rhombohedral zinc metasilicate (space group R32) | HSE06@PBE | theoretical band gap Eg: 4.92 eV